Calculated properties

gas-phase reaction Sb(NMe2)3 + HF → SbF(NMe2)2 + HNMe2 / PBE0-D3(BJ) (remark: not checked against measurements; the reactants first form a complex; the barrier from the reactants' complex may be much higher) / Δ‡H (one step, 298 K, from separated reactants) -46.4 kJ mol⁻¹ / activation entropy at 298 K and 1 bar for a single step, relative to separated reactants -146 J/(mol K)
gas-phase reaction Si5H12 + HF → Si(SiH3)3F + SiH4 / ωB97M-V//PBE0-D3(BJ) (remark: not checked against measurements; the barrier from the reactants' complex may be much higher) / Δ‡H (one step, 298 K, from separated reactants) 159.8 kJ mol⁻¹ / one-step Gibbs free energy barrier at 298 K and 1 bar relative to the separated reactants 198 kJ mol⁻¹ / one-step Gibbs free energy barrier at 500 K and 1 bar relative to the separated reactants 222 kJ mol⁻¹ / one-step Gibbs free energy barrier at 700 K and 1 bar relative to the separated reactants 245 kJ mol⁻¹
gas-phase reaction SiCl3(CH2CH2CH3) + Si(OCH3)(OSiH3)3 → SiCl2(OCH3)(CH2CH2CH3) + SiCl(OSiH3)3, second reactant: a molecular model of a methoxy group; surface modeled: silica / PBE0-D3(BJ)//ωB97X-D3(BJ) (remark: not checked against measurements; part of the path wasn't followed, so the barrier may be higher) / enthalpy barrier at 298 K with respect to the free reactants on the singlet potential energy surface 91.5 kJ mol⁻¹
gas-phase reaction GeMe3(nBu) → GeHMe3 + C4H8, C4H8: 1-butene / PBE0-D3(BJ) (remark: not checked against measurements) / enthalpy of activation at 298 K (one step) 366.3 kJ mol⁻¹ / one-step entropy change on activation at 298 K and 1 bar 2 J/(mol K)
gas-phase reaction SnCl3(OtBu) → SnCl3(OH) + Me2C=CH2 / ωB97M-V//PBE0-D3(BJ) (remark: not checked against measurements) / enthalpy of activation at 298 K (one step) 212.0 kJ mol⁻¹ / GTS − G_reactants at 298 K and 1 bar, single step 206 kJ mol⁻¹ / GTS − G_reactants at 500 K and 1 bar, single step 203 kJ mol⁻¹ / GTS − G_reactants at 700 K and 1 bar, single step 199 kJ mol⁻¹
homogeneous gas reaction in which IrCl(CO)₃ oxidatively adds Si₂H₆ to afford Ir(SiH₃)₂Cl(CO)₃ / PW6B95-D3(BJ)//ωB97X-D3(BJ) (remark: the same calculation in ωB97M-V missed its lab check on activation energies) / enthalpy barrier at 298 K with respect to the free reactants on the singlet potential energy surface 38.9 kJ mol⁻¹
gas-phase reaction CH3CH(CH3)NH2 → CH3CHCH2 + NH3 / rev-vdW-DF2//PBE0-D3(BJ) (remark: the same calculation in ωB97M-V missed its lab check on main-group barriers) / activation enthalpy at 298 K (one step) 258.9 kJ mol⁻¹
the gas-phase reaction Ge(iBu)Cl3 → GeHCl3 + Me2C=CH2 / ωB97M-V//PBE0-D3(BJ) (remark: not checked against measurements) / enthalpy of activation at 298 K (one step) 300.7 kJ mol⁻¹ / GTS − G_reactants at 298 K and 1 bar, single step 305 kJ mol⁻¹ / GTS − G_reactants at 500 K and 1 bar, single step 306 kJ mol⁻¹ / GTS − G_reactants at 700 K and 1 bar, single step 308 kJ mol⁻¹